Calculated properties

Calculations on TaWMo2C4 (tantalum tungsten molybdenum carbide) (space group P3m1, no. 156) (at 3 GPa) with DFT-LDA yield a N(E) within ~0.2 eV of EF of 0.345 states/eV per atom.
With revTPSS, we obtain for PtAu5 intermetallic (space group P-62m, no. 189) a N(E) within ~0.2 eV of EF of 0.333 states/eV per atom.
Calculations on ZrAu3 (space group Pmmn) (+3% biaxial strain in the (010) plane, other dimensions held) with DFT (PBEsol) yield a N(E) within ~0.2 eV of EF of 0.533 states/eV per atom, a total energy per atom referenced to zero strain of 35.03 meV per atom and an average in-plane stress (σxx + σyy)/2 (tensile > 0) of 9.720 GPa.
With r2SCAN+rVV10, we obtain for NbNi2Zn3 intermetallic (space group P4/mmm, no. 123) a N(E) within ~0.2 eV of EF of 0.489 states/eV per atom.
Calculations on NbCo4Pt intermetallic (space group F-43m, no. 216) with HSE06 hybrid DFT yield a N(E) within ~0.2 eV of EF of 0.490 states/eV per atom, a spin polarisation in the vicinity of the Fermi level of -72.16 % and a maximum site-projected spin moment of 2.099 μB.
With r2SCAN+D3(BJ), we obtain for CdV2S6 (space group C2/m) (on the lattice of MnV2S6) (remark: doubtful) a N(E) within ~0.2 eV of EF of 0.386 states/eV per atom.
Calculations on Fe4NiGa2 intermetallic (space group R-3m, no. 166) (-0.75% biaxial strain in the (0001) plane) with r2SCAN meta-GGA yield a N(E) within ~0.2 eV of EF of 0.472 states/eV per atom, a spin polarisation in the vicinity of the Fermi level of -21.27 %, a maximum site-projected spin moment of 2.603 μB, a total energy per atom referenced to zero strain of 1.702 meV per atom and an average in-plane stress (σxx + σyy)/2 (tensile > 0) of -2.811 GPa.
Calculations on Ta3W2Mo4 intermetallic (space group P-3m1, no. 164) with optPBE-vdW (remark: doubtful) yield a N(E) within ~0.2 eV of EF of 0.511 states/eV per atom.
With r2SCAN-L, we obtain for AgCu3S2 (space group R-3m) (on the lattice of NaCu3S2) a N(E) within ~0.2 eV of EF of 0.091 states/eV per atom.
With TM, we obtain for 1T-VTe2 (space group P-3m1, no. 164) (-0.5% uniaxial strain along [0001]) a N(E) within ~0.2 eV of EF of 0.760 states/eV per atom, a ⟨vF⟩ of 2.329 10⁵ m/s, a spin polarisation in the vicinity of the Fermi level of 54.56 % and a maximum site-projected spin moment of 1.208 μB.
Calculations on Ba4Pt intermetallic (space group Pm-3m, no. 221) (-0.75% biaxial strain in the (001) plane) with r2SCAN meta-GGA yield a N(E) within ~0.2 eV of EF of 0.744 states/eV per atom, a total energy per atom referenced to zero strain of 0.623 meV per atom and an average in-plane stress (σxx + σyy)/2 (tensile > 0) of -0.272 GPa.
Calculations on ordered Zn0.4Hg0.6S0.4Te0.6 (space group Imm2, no. 44) (at 6 GPa) with WC yield a N(E) within ~0.2 eV of EF of 0.333 states/eV per atom.